a normal Si–Si bond plus one extra F atom near the interface of SiO₂ with strain-relaxed Si₀.₂₅Ge₀.₇₅(001) (at a depth of 0.7 Å in the Si₀.₂₅Ge₀.₇₅ from interface 2) was studied in r2SCAN (remark: one site in one model; the passivant doesn't stay bonded at the defect; the defect moves or rebonds away from this site; not checked against measurements), where its E_b,F (positive if bound) w.r.t. interstitial F 8.6 Å into Si₀.₂₅Ge₀.₇₅ at E_F = E_V(Si₀.₂₅Ge₀.₇₅) equals 1.40 eV, its dissociation energy to interstitial F 8.6 Å inside the Si₀.₂₅Ge₀.₇₅, Fermi level at the middle of the Si₀.₂₅Ge₀.₇₅ band gap equals 1.40 eV and its binding energy (positive if bound) relative to interstitial F 8.6 Å into the Si₀.₂₅Ge₀.₇₅, Fermi level at the CBM of Si₀.₂₅Ge₀.₇₅ equals 1.40 eV.